Formula  Case  Theory  Remark  Pseudocubic short-axis length [Å]  Intermediate pseudocubic lattice constant [Å]  Longest pseudocubic lattice parameter [Å]
Be-doped tetragonal (P42/nmc) Hf0.5Zr0.5O2 with Be on 3.12% of cation sites and compensating vacancies on 1.56% of O sites  stress-free, Zr16Hf15BeO63 SQS supercell, one configuration  DFT (LDA)  not checked against measurements  5.018  5.018  5.103
titanium-doped Hf0.5Zr0.5O2, antipolar orthorhombic phase (Pbca), dopant concentration 6.25% of cation sites  εxx = εyy = +1% referred to the polar phase's (001) plane, this phase's own lowest-energy orientation, one SQS realization, Hf15Zr15Ti2O64  DFT-r2SCAN  not checked against measurements  4.965  5.081  5.318